Computed values

hybrid DFT (HSE06) predicts that In substituting for Hg in AgHg2BS4 (Pmn21) (1 in 8) (remark: doubtful: it includes the strain energy of another functional's geometry) has a substitution energy E$_{sub}$ of 0.32 eV. DFT (r2SCAN) predicts that Ir replacing Co in C15 TiCo$_{2}$ (Fd$\bar{3}$m, #227) (1 of 16 replaced) has a substitution energy E$_{sub}$ of -0.77 eV. DFT (r2SCAN) predicts that La replacing Ba (next to 3 Ba, 12 Mg and 1 Sr) in ordered Ba$_{0.75}$Sr$_{0.25}$Mg$_{2}$ (P3m1, #156) (1 of 9 replaced) has a substitution energy E$_{sub}$ of 0.07 eV. rev-vdW-DF2 gives Sb replacing Bi (site 2 of 2) in RbKSn$_{2}$Bi$_{2}$ (P3m1, #156) (1 of 8 replaced) (remark: doubtful: it includes the strain energy of another functional's geometry) a substitution energy E$_{sub}$ of -0.18 eV. hybrid DFT (HSE06) gives P substituting for Se (next to 1 Ca, 4 Mg and 1 Mn) in CaMg2MnSe4 (Fmmm) (1 in 16) (remark: doubtful: it includes the strain energy of another functional's geometry) a substitution energy E$_{sub}$ of 2.51 eV. PET-MAD-S 1.6 (machine-learned potential) gives Mg replacing Ge (site 2 of 3) in IrGe$_{4}$ (P3$_{1}$21, #152) (1 of 24 replaced) a substitution energy E$_{sub}$ of -0.17 eV. MACE-MPA-0 (machine-learned potential) predicts that Y replacing Sc (13-fold site) in Sc$_{4}$HfRu (P4/mmm, #123) (1 of 16 replaced) has a substitution energy E$_{sub}$ of 0.42 eV. optB88-vdW gives Ca replacing Ag in AgBC$_{4}$N$_{4}$ (P$\bar{4}$3m, #215) (1 of 4 replaced) (remark: doubtful: it includes the strain energy of another functional's geometry) a substitution energy E$_{sub}$ of -2.75 eV. DFT (LDA) predicts that Si replacing Sb (6-fold site) in a sheet of Bi$_{2}$Sb$_{2}$S$_{3}$Se$_{3}$ (1 of 12 replaced) (remark: doubtful: it includes the strain energy of another functional's geometry) has a substitution energy E$_{sub}$ of -0.48 eV. hybrid DFT (HSE06) predicts that F replacing O (next to 1 Co and 1 Mn) in Sr$_{2}$LaCoMnO$_{7}$ (I4mm, #107) (1 of 28 replaced) (remark: doubtful: it includes the strain energy of another functional's geometry) has a substitution energy E$_{sub}$ of -2.54 eV. DFT (r2SCAN) predicts that In replacing Zn (site 2 of 2) in Sr$_{4}$Pd$_{5}$Zn$_{3}$ (P$\bar{6}$m2, #187) (1 of 9 replaced) has a substitution energy E$_{sub}$ of -0.12 eV. PET-OMat-S (machine-learned potential) gives Ni replacing Fe (site 2 of 2) in RbKFe$_{2}$Se$_{4}$ (C2, #5) (1 of 8 replaced) a substitution energy E$_{sub}$ of 0.14 eV. PET-OMat-S (machine-learned potential) gives Ca replacing Ga in rock-salt GaN (Fm$\bar{3}$m, #225) (1 of 16 replaced) a substitution energy E$_{sub}$ of -0.97 eV. DFT (PBEsol) predicts that Cu replacing Ru in YRu$_{2}$Ga$_{2}$C (P4/mmm, #123) (1 of 8 replaced) has a substitution energy E$_{sub}$ of 1.43 eV. DFT (PBEsol) predicts that Be substituting for Ge in Hf5Ge3 (P63/mcm) (1 in 12) (remark: doubtful) has a substitution energy E$_{sub}$ of 1.73 eV. DFT (r2SCAN) predicts that Si replacing Sb (site 1 of 3) in In$_{2}$Al$_{2}$PSb$_{3}$ (Pm, #6) (1 of 12 replaced) (remark: doubtful) has a substitution energy E$_{sub}$ of 0.80 eV. HSE06+D3(BJ) predicts that Br replacing Se (site 2 of 2) in 4H(b)-TaSe$_{2}$ (1 of 32 replaced) (remark: doubtful: the cells may differ in a second way, such as a distortion that only some of them made, so their differences needn't come from the stated change) has a substitution energy E$_{sub}$ of -0.63 eV. r2SCAN+rVV10 gives As replacing P (6-fold site) in HfCr$_{6}$P$_{4}$ (P$\bar{6}$m2, #187) (1 of 12 replaced) (remark: doubtful: it includes the strain energy of another functional's geometry) a substitution energy E$_{sub}$ of -2.15 eV. DFT (r2SCAN) gives Cu replacing Pd (site 2 of 5) in MnPd$_{11}$ (Immm, #71) (1 of 33 replaced) (remark: not the ground state) a substitution energy E$_{sub}$ of -0.09 eV. DFT (LDA) predicts that P replacing S (site 3 of 4) in ordered Hg$_{0.25}$Zn$_{0.75}$S (Pm, #6) (1 of 16 replaced) (remark: doubtful: it includes the strain energy of another functional's geometry) has a substitution energy E$_{sub}$ of 2.45 eV. hybrid DFT (HSE06) predicts that Se replacing O (site 3 of 3) in WAlO$_{4}$ (C2/m, #12) (1 of 24 replaced) has a substitution energy E$_{sub}$ of 7.78 eV. DFT (PBEsol) predicts that P replacing Sb in In$_{3}$Ga$_{3}$As$_{5}$Sb (Pmm2, #25) (1 of 4 replaced) has a substitution energy E$_{sub}$ of -0.49 eV. DFT (r2SCAN) gives Sn replacing As in Ba$_{2}$ScAsO$_{6}$ (Fm$\bar{3}$m, #225) (1 of 4 replaced) a substitution energy E$_{sub}$ of 0.41 eV. DFT (r2SCAN) gives La replacing Y in YCuSi (P6$_{3}$/mmc, #194) (1 of 8 replaced) a substitution energy E$_{sub}$ of 0.39 eV. r2SCAN+SOC predicts that Si replacing Ga (site 1 of 3) in In$_{3}$Ga$_{3}$P$_{5}$As (Pm, #6) (1 of 6 replaced) (remark: doubtful) has a substitution energy E$_{sub}$ of 1.55 eV. DFT (r2SCAN) predicts that Li replacing Zn (site 1 of 4) in Cd$_{3}$HgZn$_{4}$S$_{8}$ (Pm, #6) (1 of 8 replaced) has a substitution energy E$_{sub}$ of 0.41 eV. DFT (PBEsol) predicts that As substituting for Sn (next to 4 Ag, 2 Cu and 8 Ni) in Ni8AgCu3Sn4 (P4/mmm) (1 in 8) has a substitution energy E$_{sub}$ of 0.30 eV. r2SCAN-L predicts that Ru replacing Si in MgSiO$_{3}$ ilmenite (1 of 14 replaced) (remark: doubtful: it includes the strain energy of another functional's geometry) has a substitution energy E$_{sub}$ of 5.74 eV. BLYP gives Ge replacing Sb in Cu$_{4}$InSb (F$\bar{4}$3m, #216) (1 of 4 replaced) (remark: doubtful: it includes the strain energy of another functional's geometry) a substitution energy E$_{sub}$ of -0.20 eV. DFT (r2SCAN) predicts that Cu replacing Ni (site 1 of 2) in RuPtNi$_{2}$Al$_{4}$ (P4/mmm, #123) (1 of 8 replaced) has a substitution energy E$_{sub}$ of 0.78 eV. SCAN+rVV10 gives Co replacing Ge in α-cristobalite GeO$_{2}$ (P4$_{1}$2$_{1}$2, #92) (1 of 8 replaced) (remark: doubtful: it includes the strain energy of another functional's geometry) a substitution energy E$_{sub}$ of 3.42 eV. DFT (LDA) gives Pt replacing Ir in B2 IrAl (Pm$\bar{3}$m, #221) (1 of 16 replaced) (remark: doubtful: it includes the strain energy of another functional's geometry) a substitution energy E$_{sub}$ of 0.44 eV.